DFT results

B₂NAs [No. 115]
functional: hybrid DFT (HSE06)
V/N: 9.4 Å^3/atom

Ca2IrB [R3m]
functional: HISS+SOC
computed band-gap energy: 0.00 eV